First-principles data

Q: What does rev-vdW-DF2 give for RhCp(CO) adsorbed on Al/Rh-terminated RhAl(110)?
A: The d_min(Rh–Al), adsorbate Rh to surface Al is 2.47 angstrom, the minimum Rh(ads)-Rh(surf) bond distance is 2.78 angstrom, the d_min(C–Rh), adsorbate C to surface Rh is 2.00 angstrom, the largest Rh-C bond length inside the adsorbate is 2.30 angstrom, the longest C–C bond in the adsorbed species is 1.44 angstrom and the carbon–oxygen bond length in the adsorbate is 1.18 angstrom.